{"compound": "diamond cubic Si", "system": "substitutional boron impurity next to carbon at an interstitial site (B_Si–C_i), charge +1, C3v symmetry, local vibrational mode: the highest of 2, mainly a stretch of C-B", "method": "HSE06 at r2SCAN's lattice", "remark": "the structure may be metastable in r2SCAN", "harmonic frequency calculated in the 64-atom host supercell with one k-point [cm-1]": 1433}
{"compound": "Q³ α-cristobalite SiO2(101) surface (4.9 SiOH nm⁻²)", "system": "band of the skeletal bend at N bonded to two C and Si (mixed with the skeletal bend at Si bonded to two C, N and O; one mode per cell) at the reacting site after the step O-H* + SiMe2(NMe2)2 → O-SiMe2(NMe2)* + HNMe2, simulation cell of 1.6 nm²", "method": "rev-vdW-DF2", "remark": "such values missed their lab check in r2SCAN+rVV10; the product may have lower forms; less sure, as it couples to atoms that were held", "ω_harm [cm-1]": 410}